DFT results

O-vacancy–2H complex near the interface of a SiO2 overlayer on the polar Al0.25Ga0.75N faces, 1.0 Å deep in a-SiO2 beyond interface no. 1 (metal-polar Al0.25Ga0.75N(0001))
functional: TASK
remark: one site in one model; the passivant doesn't stay bonded at the defect; includes a wider rearrangement of the stack; the same calculation in HSE06 missed its lab check
thermodynamic charge transition level ε(+4/+2) referenced to the Al0.25Ga0.75N valence band maximum: 0.48 eV

missing N atom near the interface of an Al2O3 film on Al0.25Ga0.75N(0001), Al0.25Ga0.75N side of interface 2, the N-face (000-1) of Al0.25Ga0.75N facing Al2O3, 3.5 Å in, 4 Ga neighbours
functional: TASK
remark: one site in one model; a metastable level in HSE06; the same calculation in HSE06 missed its lab check
thermodynamic charge transition level ε(+2/+1) referenced to the Al0.25Ga0.75N valence band maximum: 0.31 eV
thermodynamic charge transition level ε(+1/0) referenced to the Al0.25Ga0.75N valence band maximum: 2.92 eV
thermodynamic charge transition level ε(0/-1) referenced to the Al0.25Ga0.75N valence band maximum: 2.89 eV

vacant N site near the interface of Si3N4 on both polar faces of Al0.25Ga0.75N, at 3.9 Å into Al0.25Ga0.75N off interface 1, the Al0.25Ga0.75N (0001) metal-polar face bordering Si3N4, with bonds to 4 Ga
functional: TASK
remark: one site in one model; the same calculation in HSE06 missed its lab check
thermodynamic charge transition level ε(+3/+1) referenced to the Al0.25Ga0.75N valence band maximum: 0.11 eV
thermodynamic charge transition level ε(+1/0) referenced to the Al0.25Ga0.75N valence band maximum: 2.58 eV
thermodynamic charge transition level ε(0/-1) referenced to the Al0.25Ga0.75N valence band maximum: 2.87 eV